Computed values

Q: What does DFT (r2SCAN) give for an O atom (bonded to 3 In and 1 Zn at 1.93 to 2.22 Å) in amorphous 3:1:1 indium-gallium-zinc oxide (melt-quench model no. 5, without defects) (remark: such values missed their lab check; a learned potential made the glass)?
A: The quadrupole coupling C_Q of ¹⁷O is -2.13 MHz and the field-gradient asymmetry η is 0.40.

Q: What does r²SCAN on HSE06 geometries give for the Nb-F pair (Nb(Hf)–F(i)) in monoclinic HfO2 (charge -2, spin 1, about C1 symmetry, nucleus: O with 3 Hf at 2.14 to 2.25 Å and 1 Nb at 2.19 Å, 2.19 Å from the atom with the most spin)?
A: The quadrupole coupling eQVzz/h of ¹⁷O is 1.04 MHz and the net spin on the atom (in its Voronoi cell) is 0.065 electrons.

Q: What does PBEsol ΔSCF on r²SCAN+rVV10 geometries give for a surface Ir atom (bonded to 9 Ir, and to O of the adsorbate; 0.1 Å above the adsorbate-free surface's top heavy atom) beside intact adsorbed tBuOH on uncovered (111) face of iridium (surface concentration Γ = 0.98 nm⁻²) (remark: its lab check passed, but had no case like this)?
A: The core-level Ir 4f7/2 binding energy (from the Fermi level, calibrated to one measured line) is 60.62 eV and the core-level Ir 4f7/2 binding-energy shift (relative to the substrate's own line) is -0.19 eV.

Q: What does HSE06 on r²SCAN geometries give for an O atom (bonded to 3 Ga at 1.88 to 1.92 Å) in amorphous In-Ga oxide (In:Ga = 1:2) (defect-free, quenched sample 5) (remark: such values missed their lab check; a learned potential made the glass)?
A: The quadrupole coupling C_Q of ¹⁷O is 7.25 MHz.

Task: estimate the LAK ΔSCF on r²SCAN geometries result for a Ga atom (with a share of the trapped electrons; neighbours O at 1.86, 1.92 and 1.99 Å; nearest metal Ga at 2.47 Å; 1.73 Å from the defect) at an O vacancy (charge 0; the missing O was bonded to 3 Ga; nearest metals Ga at 1.5 Å, Ga at 1.7 Å, Ga at 2.5 Å, Ga at 3.3 Å and Ga at 3.5 Å) in amorphous In-Ga-Zn oxide (In:Ga:Zn = 1:4:1) (remark: not checked against measurements; a learned potential made the glass).
Answer: core-level Ga 2p binding-energy shift (relative to its element's mean in the defect-free film) -0.43 eV

Task: estimate the PBEsol on r²SCAN geometries result for the recoil ejection of InF from the surface of initially bare amorphous InGaZnO4, then with 3.4 HF per nm² added (whole InF group kicked along the outward surface normal, 4 In–O bonds to the surface, group's In atom 1.92 Å below the topmost atom, 1.16 nm² cell, 0 K) (remark: not checked against measurements; a learned potential made the glass).
Answer: frozen-atom removal energy (to take neutral InF far away with every atom frozen) 7.62 eV

Task: estimate the detailed balance with unit sticking on r²SCAN+rVV10//rev-vdW-DF2 result for Ti(CH3)Cl3 adsorbed on Al-terminated Al3Ti(110) (remark: the same calculation in rev-vdW-DF2 missed its lab check on binding energies).
Answer: log10 of the desorption rate constant in s⁻¹ (200 °C) -5.4, log10 of the desorption rate constant in s⁻¹ (300 °C) -1.2 and log10 of the desorption rate constant in s⁻¹ (400 °C) 1.7

Task: estimate the hybrid DFT (HSE06) result for amorphous indium gallium zinc oxide (In:Ga:Zn = 2:1:1 in atomic ratio) with interstitial oxygen (at a site where it sits at charge 0 as a peroxide ion, one O bonded to In at 2.25 and 2.34 Å, the other O to In at 2.23, 2.29 and 2.30 Å, E_F at the CBM, referenced to ½O2) (remark: a learned potential made the glass; not checked against measurements, and a related check on crystals missed; one site in one model; includes a lasting rearrangement of the glass).
Answer: formation energy (charge -2) -0.78 eV

Task: estimate the DFT (PBEsol) result for the band of the S-H stretch of weakly hydrogen-bonded SH2 bonded to Zn (the 3rd highest in wavenumber of 3 such; 2 modes per cell) at the reacting site before the step S-H* + SiMe3(NMe2) → S-SiMe3* + HNMe2 on mixed adlayer of H2S, SH and H on sphalerite-structure ZnS(110), formed by adsorbing one molecule per top-layer Zn and dissociating a third of the molecules (lateral cell size 1.2 nm²).
Answer: harmonic wavenumber (intensity-weighted mean) 2179 cm-1

Q: What does hybrid DFT (HSE06) give for a Ga dangling bond (backed by two As and one O) with added SH near the interface of Al2O3 on cation-terminated In0.5Ga0.5As(001) (site in In0.5Ga0.5As, distance to interface 2 = 0.3 Å, lower (001) face terminated by cations, next to Al2O3) (remark: one site in one model; its depth differs with its charge; the site was built around H, so may be tight; a lower structure may be missing; the passivant also bonds to other atoms; not checked against measurements)?
A: The binding energy (positive if bound) relative to a free SH radical (charge -1 before and after) is 2.64 eV.

Task: estimate the transition-state theory on RPBE with r²SCAN+rVV10's prefactor result for an isolated Mn adatom at the B-type step (triangular microfacet) on Ag(111) (remark: the same calculation in r2SCAN+rVV10 missed its lab check on barriers).
Answer: rate per path of hopping along the step's foot (25 °C) 6.7e+08 s⁻¹, rate per path of hopping along the step's foot (100 °C) 3.3e+09 s⁻¹, rate per path of hopping along the step's foot (250 °C) 2e+10 s⁻¹ and rate per path of hopping along the step's foot (400 °C) 5.6e+10 s⁻¹

Q: What does hybrid DFT (HSE06) give for Si on C's site next to a vacancy of C in C (Fd-3m) (charge -1, spin 1/2, about C2h symmetry, nucleus: C with 3 C at 1.52 to 1.56 Å and 1 Si at 1.95 Å, 2.68 Å from the atom with the most spin, mean of 2 alike)?
A: The principal ¹³C hyperfine value (smallest in size) is -7.91 MHz, the principal ¹³C hyperfine value (middle in size) is -8.47 MHz, the principal ¹³C hyperfine value (largest in size) is -9.49 MHz and the core-polarization part of the isotropic ¹³C hyperfine coupling is 0.40 MHz.

Q: What does DD-PBE0 on r²SCAN geometries give for an extra Ni atom in amorphous LaAlO3 (mean over cells' lowest sites) (remark: not checked against measurements; a learned potential made the glass; charge or spin leaves the guest in some cells)?
A: The transition level above valence band (0/-1) is 5.15 eV.

Task: estimate the rev-vdW-DF2 result for an ordered monolayer of the carboxylic acid C8H8O2 (R-COOH → RCOO* + H*, R = benzyl, H* on a surface anion) on ZrO2(-111) (monoclinic, clean surface) (remark: not checked against measurements; a small difference, which magnifies errors).
Answer: reaction energy per added molecule (on going from 2.25 to 4.51 per nm², negative if favourable) -1.4 eV

Task: estimate the DFT (r2SCAN) result for a Zn atom (bonded to 5 O at 1.96 to 2.20 Å) in amorphous 1:3:2 indium-gallium-zinc oxide (melt-quench model no. 8, without defects) (remark: such values missed their lab check; a learned potential made the glass).
Answer: quadrupole coupling C_Q of ⁶⁷Zn -5.7 MHz and field-gradient asymmetry η 0.86

Q: What does DFT (r2SCAN) give for an O atom (bonded to 2 Ga and 2 Zn; 3.48 Å from the defect) at an O vacancy (charge +2; the missing O was bonded to 1 Ga and 2 Zn; nearest metals Ga at 1.8 Å, Zn at 2.1 Å, Zn at 2.5 Å, Zn at 3.2 Å and Zn at 3.6 Å) in amorphous gallium-zinc oxide (1:5 Ga:Zn) (remark: such values missed their lab check; a learned potential made the glass)?
A: The quadrupole coupling C_Q of ¹⁷O is 2.44 MHz and the field-gradient asymmetry η is 0.22.

Task: estimate the r²SCAN+rVV10 result for the etch step (*Ge)2GeI2 → the surface without it + GeI2(g) (GeI2 leaving; once the site has reacted with 1 HI) on Ge(100)-2×1 with the dangling bond of every dimer atom saturated by one H (periodic slab with a lateral area of 1.28 nm²) (remark: the saddle may be that of another motion).
Answer: zero-point correction to the activation barrier -0.06 eV

Task: estimate the r²SCAN+rVV10//rev-vdW-DF2 result for the reaction Ru(CH2CHCHCH2)(CO)3* → Ru(CH2CHCHCH)(CO)3* + H* on Ru(0001) precovered with 10.1 H per nm² (1.59 nm² cell) (remark: the same calculation in rev-vdW-DF2 missed its lab check on clean surfaces' barriers; the search may have missed a lower arrangement of the layer).
Answer: energy of the transition state relative to the gas-phase reactant -3.42 eV and energy of the transition state less that on the clean surface, both relative to the gas 1.16 eV

Task: estimate the HISS result for the Mg-vacancy pair (Mg(Hf)–Va(O)) in ordered Hf0.5Zr0.5O2 (Pc, no. 7) (on the O sublattice with 2 Hf and 1 Zr neighbours, average bond length 2.11 Å, total magnetization 0 μB for q = +2 and 1 μB for q = +1) (remark: a lower electronic state was found; one charge is never the lowest (negative U); the host also self-traps holes; such values missed their lab check).
Answer: vertical photoionization energy (hole release from charge +2) 6.28 eV

Q: What does HSE06 on r²SCAN geometries give for an additional molybdenum atom in the amorphous Na2Si2O5 matrix (charge state 0, ground-state site in each structural model, averaged over models) (remark: not checked against measurements; a learned potential made the glass)?
A: The solution energy (against a free Mo atom) is -1.60 eV.

Task: estimate the r²SCAN+rVV10 result for a ferroelectric o-phase (Pca21) Hf0.5Zr0.5O2 (001) layer between two grounded Mo (110) contacts (8 cation layers thick, ordered cation sublattice, bcc Mo matched to the film's in-plane cell, single-domain model with abrupt interfaces, polarization taken relative to cubic fluorite, polarization pointing upward, one added H between cation layers 5 and 6 from the bottom, 1 H per 79 Å², neutral supercell, layer indices from the interface at the tail of P) (remark: not checked against measurements).
Answer: out-of-plane polar cation-anion offset in cation plane 2 0.25 Å, out-of-plane polar cation-anion offset in cation plane 3 0.26 Å, out-of-plane polar cation-anion offset in cation plane 4 0.26 Å, out-of-plane polar cation-anion offset in cation plane 5 0.29 Å, out-of-plane polar cation-anion offset in cation plane 6 0.35 Å and out-of-plane polar cation-anion offset in cation plane 7 0.34 Å

Q: What does PBEsol on HSE06 geometries give for the F-Fe pair (F(N)–Fe(Ga)) in Ga1 N1 (charge +2, spin 5/2, about Cs symmetry, nucleus: N with 1 Fe at 1.92 Å and 3 Ga at 1.95 to 1.97 Å, 1.92 Å from the atom with the most spin)?
A: The isotropic ¹⁴N hyperfine coupling a is 3.89 MHz, the axial ¹⁴N hyperfine coupling b (A∥ = a + 2b) is 0.83 MHz, the quadrupole coupling eQVzz/h of ¹⁴N is -0.72 MHz and the net spin on the atom (in its Voronoi cell) is 0.234 electrons.

Task: estimate the DFT (r2SCAN) result for a Ga atom (with a share of the trapped electrons; neighbours O at 1.82, 1.85, 1.90 and 1.91 Å; nearest metal Ga at 2.80 Å; 2.4 Å from the defect) at an O vacancy (charge 0; the missing O was bonded to 3 Ga; nearest metals Ga at 1.5 Å, Ga at 1.8 Å, Ga at 2.4 Å, Zn at 3.2 Å and Ga at 3.5 Å) in amorphous gallium-zinc oxide (5:1 Ga:Zn) (remark: such values missed their lab check; a learned potential made the glass; the sign means little, as η is near 1).
Answer: quadrupole coupling C_Q of ⁷¹Ga 17.2 MHz and field-gradient asymmetry η 0.96

Task: estimate the harmonic transition-state theory on rev-vdW-DF2 result for the surface reaction CH2CHCHC_ads → CHCHCHC_ads + H_ads on single-crystal Rh(100) (remark: this method missed its lab check on barriers).
Answer: log10 of the forward rate constant in s⁻¹ (200 °C) 10.3, log10 of the forward rate constant in s⁻¹ (300 °C) 10.8, log10 of the forward rate constant in s⁻¹ (400 °C) 11.2 and log10 of the backward rate constant in s⁻¹ (300 °C, per site at unit coverages) 8.2